Computed values

HSE06@PBE predicts that Al2 Ca1 O6 Zr1 [R32] has a computed smallest valence-to-conduction band gap at the same k-point of 5.700 eV.